Simulation summary

When GaAlSb2 [P2/m] is calculated with DFT (r2SCAN), the volumetric mass density is 4.761 g cm⁻³, the mean nearest-neighbour (NN) spacing is 2.602 Å, the cell length a is 7.559 Å, the lattice constant b is 4.371 Å, the unit-cell parameter c is 7.609 Å and the angle between the a and c axes of the conventional cell is 109.3 deg.
When VCdAg2Te4 [No. 121] is calculated with DFT (r2SCAN), the volumetric mass density is 5.791 g cm⁻³, the mean nearest-neighbour (NN) spacing is 2.669 Å, the cell length a is 6.340 Å, the unit-cell parameter c is 12.69 Å and the ⟨dNN⟩ (V site, 4-fold coordination) is 2.589 Å.